Calculated properties

- AgGaSeTe (space group Cc), external pressure of 1.5 GPa: PBEsol (remark: without LO-TO splitting) highest Γ-point phonon frequency 238 cm^-1
- PbTi2O5 (space group C2): PBEsol harmonic mean of the directional hole effective masses 2.065 mₑ
- TiReS<sub>3</sub>Se (space group P3m1): r2SCAN (remark: doubtful: it includes the strain energy of another functional's geometry) E<sub>form</sub> -0.81 eV per atom
- Mg<sub>3</sub>Cd<sub>2</sub>HgSe<sub>6</sub> (space group P3m1): r2SCAN E<sub>form</sub> -1.02 eV per atom
- ZrTa<sub>2</sub>Nb<sub>2</sub> (space group C2/m): r2SCAN lowest optical phonon frequency at Γ (imaginary shown as negative) 65.84 cm^-1
- rock-salt titanium(IV) carbide: r2SCAN+rVV10 density of states N(E) averaged over approximately E<sub>F</sub> ± 0.4 eV 0.138 states/eV per atom
- TiNbAlN (space group P-6m2): MS2 mean atomic volume 13.5 Å3/atom
- LuMgTi<sub>4</sub>Co<sub>6</sub> (space group I4/mmm): PBEsol density of states N(E) averaged over approximately E<sub>F</sub> ± 0.4 eV 0.834 states/eV per atom, DOS spin polarization near E<sub>F</sub> 1.04 %, isotropic shear modulus μ (Hill approximation) 55.28 GPa, Young's modulus (Voigt–Reuss–Hill average) 147.7 GPa, c<sub>11</sub> 232.3 GPa, c<sub>12</sub> 94.46 GPa
- BaAl<sub>2</sub>Se<sub>2</sub>Te<sub>2</sub> (space group Cccm): PBEsol transverse sound velocity v<sub>t</sub> of the polycrystalline aggregate 1.743 km/s, Debye temperature derived from elastic moduli 183.3 K
- AlB2-type MnB2 (space group P6/mmm), +2.25% shear strain between [0001] and [11-20]: PBEsol+SOC density of states N(E) averaged over approximately E<sub>F</sub> ± 0.4 eV 0.269 states/eV per atom, largest atomic spin magnetic moment 2.377 Bohr magnetons, maximum absolute site-resolved orbital moment m<sub>orb</sub> 0.003 Bohr magnetons; vs experimental value: unstrained MnB2 (P6/mmm): ordered moment = 2.6 μB (for Mn, 77 K)
- W<sub>2</sub>S<sub>3</sub>O<sub>3</sub> (space group C2/m): HLE17 density of states N(E) averaged over approximately E<sub>F</sub> ± 0.4 eV 0.156 states/eV per atom
- La2Lu2S4TeSe (space group C2): HSE06 mean atomic volume 30.9 Å3/atom